Computed values

With DD-r2SCAN, we obtain for the Mg_Ga–V_Ga complex in zincblende gallium phosphide (in its lowest form at each charge) (remark: not checked against measurements) an algebraically smallest eigenvalue of Pij, the elastic dipole tensor, in the -2 charge state with EF at the valence-band edge (positive if the crystal expands) of -22.9 eV, a second-largest principal value of the elastic dipole tensor Pij at q = -2 with the Fermi level at the valence band edge (positive sign for expansion) of 0.2 eV and a maximum eigenvalue of the elastic dipole tensor Pij for q = -2 and EF = E_VBM (positive = expansive) of 1.2 eV.

Calculations on the Al_Ge–N_O complex in hexagonal germanium dioxide (in its lowest form at each charge) with DD-r2SCAN (remark: the pair may not be bound; the supercell may bias an open shell's anisotropy; not checked against measurements) yield an algebraically smallest eigenvalue of Pij, the elastic dipole tensor, in the -1 charge state with EF at the valence-band edge (positive if the crystal expands) of 0.0 eV, a second-largest principal value of the elastic dipole tensor Pij at q = -1 with the Fermi level at the valence band edge (positive sign for expansion) of 0.2 eV and a maximum eigenvalue of the elastic dipole tensor Pij for q = -1 and EF = E_VBM (positive = expansive) of 2.9 eV.

Calculations on Ru_i in hafnon (hafnium silicate) (in the lowest form on its migration path) with GGA-PBEsol (remark: the supercell may bias an open shell's anisotropy; not checked against measurements) yield an algebraically smallest eigenvalue of Pij, the elastic dipole tensor, in the +2 charge state with EF at the valence-band edge (positive if the crystal expands) of 7.6 eV, a second-largest principal value of the elastic dipole tensor Pij at q = +2 with the Fermi level at the valence band edge (positive sign for expansion) of 10.2 eV and a maximum eigenvalue of the elastic dipole tensor Pij for q = +2 and EF = E_VBM (positive = expansive) of 19.4 eV.

With HSE, we obtain for the Ta_Hf–O_i complex in ordered Hf0.5Zr0.5O2 (No. 7) (an ordered alloy, in its lowest form at each charge) (remark: not checked against measurements) an algebraically smallest eigenvalue of Pij, the elastic dipole tensor, in the +1 charge state with EF at the valence-band edge (positive if the crystal expands) of -5.6 eV, a second-largest principal value of the elastic dipole tensor Pij at q = +1 with the Fermi level at the valence band edge (positive sign for expansion) of 6.0 eV and a maximum eigenvalue of the elastic dipole tensor Pij for q = +1 and EF = E_VBM (positive = expansive) of 10.9 eV.

Calculations on Ga on Mg's site next to a vacancy of O in MgO (Fm-3m) (in its lowest form at each charge) with HSE (remark: not checked against measurements) yield an algebraically smallest eigenvalue of Pij, the elastic dipole tensor, in the -1 charge state with EF at the valence-band edge (positive if the crystal expands) of 13.2 eV, a second-largest principal value of the elastic dipole tensor Pij at q = -1 with the Fermi level at the valence band edge (positive sign for expansion) of 16.2 eV and a maximum eigenvalue of the elastic dipole tensor Pij for q = -1 and EF = E_VBM (positive = expansive) of 16.2 eV.

With RPBE, we obtain for Zr on Ni's site next to a vacancy of Ni in Ni (Fm-3m) (in the lowest form on its migration path) (remark: this method missed its lab check) a lowest eigenvalue of the elastic dipole tensor (positive for lattice expansion) of 1.0 eV, a P2, elastic dipole tensor eigenvalue with P1 ≤ P2 ≤ P3 (positive for expansion) of 7.2 eV and a largest principal value of the elastic dipole tensor (positive for lattice expansion) of 8.2 eV.

With DD-r2SCAN, we obtain for the Fe_Ga–V_Ga complex in zincblende gallium arsenide (in the lowest form on its migration path) (remark: the same calculation in r2SCAN missed its lab check) an algebraically smallest eigenvalue of Pij, the elastic dipole tensor, in the -3 charge state with EF at the valence-band edge (positive if the crystal expands) of -7.1 eV, a second-largest principal value of the elastic dipole tensor Pij at q = -3 with the Fermi level at the valence band edge (positive sign for expansion) of -5.5 eV and a maximum eigenvalue of the elastic dipole tensor Pij for q = -3 and EF = E_VBM (positive = expansive) of -4.7 eV.

Calculations on Hg_Zn in zincite (zinc oxide) (in its lowest form at each charge) with r²SCAN (remark: not checked against measurements) yield a lowest principal elastic dipole moment at charge 0 (positive sign: defect expands the lattice) of 8.7 eV, an intermediate eigenvalue of the elastic dipole tensor in charge state 0 (positive for lattice expansion) of 8.7 eV and a largest principal value of the elastic dipole tensor in charge state 0 (positive for lattice expansion) of 8.9 eV.

Calculations on the Zr_In–O_i complex in bixbyite indium oxide (No. 206) (in its lowest form at each charge) with r²SCAN (remark: not checked against measurements) yield an algebraically smallest eigenvalue of Pij, the elastic dipole tensor, in the -1 charge state with EF at the valence-band edge (positive if the crystal expands) of 4.0 eV, a second-largest principal value of the elastic dipole tensor Pij at q = -1 with the Fermi level at the valence band edge (positive sign for expansion) of 8.6 eV and a maximum eigenvalue of the elastic dipole tensor Pij for q = -1 and EF = E_VBM (positive = expansive) of 9.2 eV.

Calculations on the Pt_Si–H_i complex in diamond cubic silicon (in its lowest form at each charge) with DD-r2SCAN (remark: the spin is unsure) yield an algebraically smallest eigenvalue of Pij, the elastic dipole tensor, in the -1 charge state with EF at the valence-band edge (positive if the crystal expands) of -8.6 eV, a second-largest principal value of the elastic dipole tensor Pij at q = -1 with the Fermi level at the valence band edge (positive sign for expansion) of 1.3 eV and a maximum eigenvalue of the elastic dipole tensor Pij for q = -1 and EF = E_VBM (positive = expansive) of 8.5 eV.

With HSE, we obtain for the Cd_Ga–P_N complex in wurtzite gallium nitride (No. 186) (in its lowest form at each charge) (remark: the pair may not be bound; not checked against measurements) an algebraically smallest eigenvalue of Pij, the elastic dipole tensor, in the -1 charge state with EF at the valence-band edge (positive if the crystal expands) of 26.6 eV, a second-largest principal value of the elastic dipole tensor Pij at q = -1 with the Fermi level at the valence band edge (positive sign for expansion) of 28.3 eV and a maximum eigenvalue of the elastic dipole tensor Pij for q = -1 and EF = E_VBM (positive = expansive) of 28.3 eV.

Calculations on the Mg_C–C_i complex in cubic diamond (carbon) (in its lowest form at each charge) with r²SCAN yield an algebraically smallest eigenvalue of Pij, the elastic dipole tensor, in the -1 charge state with EF at the valence-band edge (positive if the crystal expands) of 31.9 eV, a second-largest principal value of the elastic dipole tensor Pij at q = -1 with the Fermi level at the valence band edge (positive sign for expansion) of 45.0 eV and a maximum eigenvalue of the elastic dipole tensor Pij for q = -1 and EF = E_VBM (positive = expansive) of 89.7 eV.

With HSE, we obtain for Ta on Hf's site next to Y on Hf's site in HfO2 (Pca21) (in its lowest form at each charge) (remark: the supercell may bias an open shell's anisotropy; not checked against measurements) an algebraically smallest eigenvalue of Pij, the elastic dipole tensor, in the +1 charge state with EF at the valence-band edge (positive if the crystal expands) of 2.2 eV, a second-largest principal value of the elastic dipole tensor Pij at q = +1 with the Fermi level at the valence band edge (positive sign for expansion) of 4.1 eV and a maximum eigenvalue of the elastic dipole tensor Pij for q = +1 and EF = E_VBM (positive = expansive) of 11.4 eV.

Calculations on the Sn_Si–O_i complex in alpha-quartz silica (No. 154) (in its lowest form at each charge) with DD-r2SCAN (remark: the supercell may bias an open shell's anisotropy; not checked against measurements) yield an algebraically smallest eigenvalue of Pij, the elastic dipole tensor, in the +1 charge state with EF at the valence-band edge (positive if the crystal expands) of -0.9 eV, a second-largest principal value of the elastic dipole tensor Pij at q = +1 with the Fermi level at the valence band edge (positive sign for expansion) of 4.6 eV and a maximum eigenvalue of the elastic dipole tensor Pij for q = +1 and EF = E_VBM (positive = expansive) of 13.2 eV.

With HSEsol, we obtain for the Cl_O–Mg_Ga complex in monoclinic gallium oxide (in its lowest form at each charge) (remark: the supercell may bias an open shell's anisotropy; not checked against measurements) an algebraically smallest eigenvalue of Pij, the elastic dipole tensor, in the +1 charge state with EF at the valence-band edge (positive if the crystal expands) of 12.2 eV, a second-largest principal value of the elastic dipole tensor Pij at q = +1 with the Fermi level at the valence band edge (positive sign for expansion) of 15.4 eV and a maximum eigenvalue of the elastic dipole tensor Pij for q = +1 and EF = E_VBM (positive = expansive) of 20.0 eV.

Calculations on the Ge_Al–Y_Al complex in alpha-alumina (in its lowest form at each charge) with r²SCAN (remark: not checked against measurements) yield an algebraically smallest eigenvalue of Pij, the elastic dipole tensor, in the +1 charge state with EF at the valence-band edge (positive if the crystal expands) of 19.5 eV, a second-largest principal value of the elastic dipole tensor Pij at q = +1 with the Fermi level at the valence band edge (positive sign for expansion) of 24.4 eV and a maximum eigenvalue of the elastic dipole tensor Pij for q = +1 and EF = E_VBM (positive = expansive) of 24.4 eV.

With r²SCAN, we obtain for the N_O–Si_Y complex in cubic yttrium oxide (No. 206) (in its lowest form at each charge) (remark: the supercell may bias an open shell's anisotropy; not checked against measurements) an algebraically smallest eigenvalue of Pij, the elastic dipole tensor, in the +1 charge state with EF at the valence-band edge (positive if the crystal expands) of -13.0 eV, a second-largest principal value of the elastic dipole tensor Pij at q = +1 with the Fermi level at the valence band edge (positive sign for expansion) of -10.2 eV and a maximum eigenvalue of the elastic dipole tensor Pij for q = +1 and EF = E_VBM (positive = expansive) of -7.6 eV.

Calculations on the Cl_Se–In_Zn complex in zincblende zinc selenide (in its lowest form at each charge) with HSE (remark: not checked against measurements) yield a lowest principal elastic dipole moment at charge 0 (positive sign: defect expands the lattice) of -0.5 eV, an intermediate eigenvalue of the elastic dipole tensor in charge state 0 (positive for lattice expansion) of 6.6 eV and a largest principal value of the elastic dipole tensor in charge state 0 (positive for lattice expansion) of 8.4 eV.

Calculations on the Si_Sb–V_Sb complex in gallium antimonide-I (in its lowest form at each charge) with HSE (remark: not checked against measurements) yield an algebraically smallest eigenvalue of Pij, the elastic dipole tensor, in the +2 charge state with EF at the valence-band edge (positive if the crystal expands) of 4.8 eV, a second-largest principal value of the elastic dipole tensor Pij at q = +2 with the Fermi level at the valence band edge (positive sign for expansion) of 4.8 eV and a maximum eigenvalue of the elastic dipole tensor Pij for q = +2 and EF = E_VBM (positive = expansive) of 5.4 eV.

Calculations on Co on Sn's site in rutile SnO2 (P42/mnm) (in its lowest form at each charge) with r²SCAN (remark: the supercell may bias an open shell's anisotropy; not checked against measurements) yield a lowest principal elastic dipole moment at charge 0 (positive sign: defect expands the lattice) of -15.0 eV, an intermediate eigenvalue of the elastic dipole tensor in charge state 0 (positive for lattice expansion) of -13.6 eV and a largest principal value of the elastic dipole tensor in charge state 0 (positive for lattice expansion) of -11.6 eV.

With GGA-PBEsol, we obtain for Ni on Ti's site next to a vacancy of Ti in alpha-Ti (P63/mmc) (in the lowest form on its migration path) (remark: a rival form or path lies close; this method missed its lab check) a lowest eigenvalue of the elastic dipole tensor (positive for lattice expansion) of -14.7 eV, a P2, elastic dipole tensor eigenvalue with P1 ≤ P2 ≤ P3 (positive for expansion) of -12.6 eV and a largest principal value of the elastic dipole tensor (positive for lattice expansion) of -7.4 eV.

Calculations on the F_O–V_La complex in rhombohedral perovskite lanthanum aluminate (in its lowest form at each charge) with DD-r2SCAN (remark: rough, as the host's stress is far from linear; the supercell may bias an open shell's anisotropy; not checked against measurements) yield a lowest principal elastic dipole moment at charge 0 (positive sign: defect expands the lattice) of 0.0 eV, an intermediate eigenvalue of the elastic dipole tensor in charge state 0 (positive for lattice expansion) of 0.0 eV and a largest principal value of the elastic dipole tensor in charge state 0 (positive for lattice expansion) of 1.9 eV.

With r²SCAN, we obtain for the Ti_B–V_B complex in cubic boron nitride (in the lowest form on its migration path) (remark: not checked against measurements) an algebraically smallest eigenvalue of Pij, the elastic dipole tensor, in the -2 charge state with EF at the valence-band edge (positive if the crystal expands) of 9.0 eV, a second-largest principal value of the elastic dipole tensor Pij at q = -2 with the Fermi level at the valence band edge (positive sign for expansion) of 33.9 eV and a maximum eigenvalue of the elastic dipole tensor Pij for q = -2 and EF = E_VBM (positive = expansive) of 43.3 eV.

With r²SCAN, we obtain for Pd_Zr in rocksalt zirconium nitride (remark: not checked against measurements) a lowest eigenvalue of the elastic dipole tensor (positive for lattice expansion) of 2.7 eV, a P2, elastic dipole tensor eigenvalue with P1 ≤ P2 ≤ P3 (positive for expansion) of 4.0 eV and a largest principal value of the elastic dipole tensor (positive for lattice expansion) of 6.0 eV.

Calculations on a vacancy of Te next to interstitial H in zinc-blende CdTe (F-43m) (in its lowest form at each charge) with r²SCAN (remark: not checked against measurements) yield an algebraically smallest eigenvalue of Pij, the elastic dipole tensor, in the -1 charge state with EF at the valence-band edge (positive if the crystal expands) of -12.6 eV, a second-largest principal value of the elastic dipole tensor Pij at q = -1 with the Fermi level at the valence band edge (positive sign for expansion) of -12.4 eV and a maximum eigenvalue of the elastic dipole tensor Pij for q = -1 and EF = E_VBM (positive = expansive) of -6.9 eV.

Calculations on the Al_Zr–N_O complex in monoclinic zirconia (in its lowest form at each charge) with HSE (remark: the supercell may bias an open shell's anisotropy; not checked against measurements) yield an algebraically smallest eigenvalue of Pij, the elastic dipole tensor, in the +3 charge state with EF at the valence-band edge (positive if the crystal expands) of -1.9 eV, a second-largest principal value of the elastic dipole tensor Pij at q = +3 with the Fermi level at the valence band edge (positive sign for expansion) of 4.9 eV and a maximum eigenvalue of the elastic dipole tensor Pij for q = +3 and EF = E_VBM (positive = expansive) of 9.0 eV.

With HSE, we obtain for Mg on Al's site next to S on N's site in wurtzite AlN (P63mc) (in its lowest form at each charge) (remark: not checked against measurements) an algebraically smallest eigenvalue of Pij, the elastic dipole tensor, in the +1 charge state with EF at the valence-band edge (positive if the crystal expands) of 18.7 eV, a second-largest principal value of the elastic dipole tensor Pij at q = +1 with the Fermi level at the valence band edge (positive sign for expansion) of 22.0 eV and a maximum eigenvalue of the elastic dipole tensor Pij for q = +1 and EF = E_VBM (positive = expansive) of 23.9 eV.

With DD-r2SCAN, we obtain for the Si_C–O_i complex in 4H-silicon carbide (in its lowest form at each charge) (remark: not checked against measurements) an algebraically smallest eigenvalue of Pij, the elastic dipole tensor, in the +2 charge state with EF at the valence-band edge (positive if the crystal expands) of 5.6 eV, a second-largest principal value of the elastic dipole tensor Pij at q = +2 with the Fermi level at the valence band edge (positive sign for expansion) of 28.1 eV and a maximum eigenvalue of the elastic dipole tensor Pij for q = +2 and EF = E_VBM (positive = expansive) of 41.3 eV.

Calculations on the Al_La–Hf_La complex in hexagonal lanthanum oxide (No. 164) (in its lowest form at each charge) with HSE (remark: not checked against measurements) yield an algebraically smallest eigenvalue of Pij, the elastic dipole tensor, in the -1 charge state with EF at the valence-band edge (positive if the crystal expands) of -12.7 eV, a second-largest principal value of the elastic dipole tensor Pij at q = -1 with the Fermi level at the valence band edge (positive sign for expansion) of -6.5 eV and a maximum eigenvalue of the elastic dipole tensor Pij for q = -1 and EF = E_VBM (positive = expansive) of 0.6 eV.

With r²SCAN, we obtain for Au_i in zircon-type ZrSiO4 (in the lowest form on its migration path) (remark: not checked against measurements) an algebraically smallest eigenvalue of Pij, the elastic dipole tensor, in the +1 charge state with EF at the valence-band edge (positive if the crystal expands) of 12.4 eV, a second-largest principal value of the elastic dipole tensor Pij at q = +1 with the Fermi level at the valence band edge (positive sign for expansion) of 20.4 eV and a maximum eigenvalue of the elastic dipole tensor Pij for q = +1 and EF = E_VBM (positive = expansive) of 24.5 eV.

Calculations on the Al_Si–P_Si complex in sinoite (disilicon dinitride oxide) (in its lowest form at each charge) with DD-r2SCAN (remark: not checked against measurements) yield a lowest principal elastic dipole moment at charge 0 (positive sign: defect expands the lattice) of 0.2 eV, an intermediate eigenvalue of the elastic dipole tensor in charge state 0 (positive for lattice expansion) of 1.1 eV and a largest principal value of the elastic dipole tensor in charge state 0 (positive for lattice expansion) of 3.2 eV.

Calculations on Au_Ga in CuAu-type In0.5Ga0.5As (an ordered alloy, in its lowest form at each charge) with HSE (remark: not checked against measurements) yield an algebraically smallest eigenvalue of Pij, the elastic dipole tensor, in the -1 charge state with EF at the valence-band edge (positive if the crystal expands) of -0.5 eV, a second-largest principal value of the elastic dipole tensor Pij at q = -1 with the Fermi level at the valence band edge (positive sign for expansion) of 2.4 eV and a maximum eigenvalue of the elastic dipole tensor Pij for q = -1 and EF = E_VBM (positive = expansive) of 2.4 eV.